Simulation summary

amorphous SiO2 with 4.1 OH/nm², reaction O-H* + Ru(EtCp)(dmpd) → O-Ru(EtCp)* + Hdmpd (Ru(EtCp)(dmpd) = (2,4-dimethylpentadienyl)(ethylcyclopentadienyl)ruthenium) at a full inhibitor layer of bis(dimethylamino)dimethylsilane (bound by SiMe2(NMe2)2 + H* → SiC4H12N* + C2H7N; 2.1 per nm²), less one molecule per cell,, 1.45 nm² cell, gas at 10 Pa; transition-state theory on optB88-vdW//r2SCAN+rVV10 (remark: not checked against measurements; from a constrained structure, not a true saddle; one patch of a glass that a learned potential made; the reference layer relaxed to a lower form; the slab has a lower form; with estimated vibrations); Arrhenius activation energy Ea with the adsorbed state as initial state, T = 250 °C: 1.05 eV; decadic logarithm of the rate coefficient in s⁻¹ for reaction out of the adsorbed state at 250 °C: 3.2; log10 of the reverse rate constant in s⁻¹ at 250 °C: 10.6; log10 of the fraction of impinging molecules that react at 250 °C: -7.1
amorphous Si3N4 with 4.3 NH2 and 4.3 NH per nm², reaction [C2H4S2]H* + MoCl5 → [C2H4S2]MoCl4* + HCl at a full inhibitor layer of 1,2-ethanedithiol (bound by ethanedithiol + NH2* → C2H5S2* + NH3; 3.4 per nm²), 1.16 nm² cell, gas at 10 Pa; transition-state theory on optB88-vdW//r2SCAN+rVV10 (remark: not checked against measurements; its edge-sharing tetrahedra may be unusually reactive; one patch of a glass that a learned potential made; the reference layer relaxed to a lower form; the slab has a lower form; with estimated vibrations); Arrhenius activation energy Ea with the adsorbed state as initial state, T = 400 °C: 0.77 eV; decadic logarithm of the rate coefficient in s⁻¹ for reaction out of the adsorbed state at 400 °C: 7.4; log10 of the reverse rate constant in s⁻¹ at 400 °C: 8.2; log10 of the fraction of impinging molecules that react at 400 °C: -1.9
clean W(110), reaction MoCl5 → MoCl4* + Cl* at a full inhibitor layer of trimethylamine (bound by NMe3 → C3H8N* + ½ H2; 3.4 per nm²), less one molecule per cell,, 1.48 nm² cell, gas at 10 Pa; transition-state theory on r2SCAN+rVV10 (remark: not checked against measurements; an unconfirmed saddle; with estimated vibrations); Arrhenius activation energy Ea with the adsorbed state as initial state, T = 400 °C: 0.10 eV; log10 of the prefactor of the reaction from the adsorbed state in s⁻¹ at 400 °C: 13.2; decadic logarithm of the rate coefficient in s⁻¹ for reaction out of the adsorbed state at 400 °C: 12.5; log10 of the fraction of impinging molecules that react at 400 °C: 0.0
amorphous HfO2 with 6.7 OH/nm², reaction O-H* + Hf(OtBu)4 → O-Hf(OtBu)3* + tBuOH (Hf(OtBu)4 = tetrakis(tert-butoxo)hafnium) at a full inhibitor layer of acetylacetone (enol) (bound by Hacac + OH* → C5H7O2* + H2O; 3.3 per nm²), less one molecule per cell,, 1.19 nm² cell, gas at 10 Pa; transition-state theory on rev-vdW-DF2//r2SCAN+rVV10 (remark: not checked against measurements; a surface atom is drawn up, over an unknown barrier; an unconfirmed saddle; crowded by its periodic images; one patch of a glass that a learned potential made; with estimated vibrations); Arrhenius activation energy Ea with the adsorbed state as initial state, T = 250 °C: 1.87 eV; decadic logarithm of the rate coefficient in s⁻¹ for reaction out of the adsorbed state at 250 °C: -9.2
bare Ru(0001), reaction C4H10O3P* + H2O → BuPO3H2 + OH* at a full inhibitor layer of butylphosphonic acid (bound by BuPO3H2 → PC4H10O3* + ½ H2; 5.7 per nm²), 1.57 nm² cell, gas at 10 Pa; transition-state theory on optB88-vdW//r2SCAN+rVV10 (remark: r2SCAN+rVV10 missed its lab check on layers' densities and losses; a higher saddle may lie on the way; a lower path may exist; includes a rearrangement of the surface); Arrhenius activation energy Ea with the adsorbed state as initial state, T = 250 °C: 1.72 eV; decadic logarithm of the rate coefficient in s⁻¹ for reaction out of the adsorbed state at 250 °C: -3.3
bare TiN(100), reaction RuO4 → RuO3* + O* at a full inhibitor layer of 1,2,4-triazole (bound by triazole → C2H2N3* + ½ H2; 5.6 per nm²), 1.78 nm² cell, gas at 10 Pa; transition-state theory on optB88-vdW//r2SCAN+rVV10 (remark: not checked against measurements; from a constrained structure, not a true saddle; the top may be a constrained point on the way into the layer; with estimated vibrations); Arrhenius activation energy Ea with the adsorbed state as initial state, T = 250 °C: 1.50 eV; decadic logarithm of the rate coefficient in s⁻¹ for reaction out of the adsorbed state at 250 °C: -2.4; log10 of the reverse rate constant in s⁻¹ at 250 °C: -7.9; log10 of the fraction of impinging molecules that react at 250 °C: -13.7
amorphous Al2O3 with 7.2 OH per nm², reaction O-H* + Hf(NMe2)4 → O-Hf(NMe2)3* + HNMe2 (Hf(NMe2)4 = tetrakis(dimethylamido)hafnium) at a full inhibitor layer of acetic acid (bound by AcOH + OH* → C2H3O2* + H2O; 5.4 per nm²), 1.11 nm² cell, gas at 10 Pa; transition-state theory on HSE06-D3(BJ)//r2SCAN+rVV10 (remark: not checked against measurements; one patch of a glass that a learned potential made; the reference layer relaxed to a lower form; the slab has a lower form; with estimated vibrations); Arrhenius activation energy Ea with the adsorbed state as initial state, T = 250 °C: 2.22 eV; decadic logarithm of the rate coefficient in s⁻¹ for reaction out of the adsorbed state at 250 °C: -8.2; log10 of the fraction of impinging molecules that react at 250 °C: -22.8
clean Mo(110), reaction Hf(NMe2)4 → C8H23HfN4* + H* (by C-H scission; Hf(NMe2)4 = tetrakis(dimethylamido)hafnium) at a full inhibitor layer of aniline (bound by aniline → C6H6N* + ½ H2; 2.6 per nm²), less one molecule per cell,, 1.54 nm² cell, gas at 10 Pa; transition-state theory on optB88-vdW//r2SCAN+rVV10 (remark: not checked against measurements; with estimated vibrations); Arrhenius activation energy Ea with the adsorbed state as initial state, T = 250 °C: 0.40 eV; decadic logarithm of the rate coefficient in s⁻¹ for reaction out of the adsorbed state at 250 °C: 5.3; log10 of the reverse rate constant in s⁻¹ at 250 °C: 1.7; log10 of the fraction of impinging molecules that react at 250 °C: -3.8
clean Cu(111), reaction Hf(OtBu)4 → Hf(OtBu)3* + OtBu* (Hf(OtBu)4 = tetrakis(tert-butoxo)hafnium), 1.48 nm² cell, gas at 10 Pa; transition-state theory on optB88-vdW//r2SCAN+rVV10 (remark: r2SCAN+rVV10 missed its lab check on sticking probabilities; crowded by its periodic images); Arrhenius activation energy Ea with the adsorbed state as initial state, T = 250 °C: 0.53 eV; decadic logarithm of the rate coefficient in s⁻¹ for reaction out of the adsorbed state at 250 °C: 8.7; log10 of the reverse rate constant in s⁻¹ at 250 °C: 3.1; log10 of the one-way (forward) rate per site in s⁻¹ at 250 °C, with no reverse reaction: 3.0